Computed values

RhNi in R-3m was studied in DFT-PBEsol, where its volume equals 12 A^3/atom.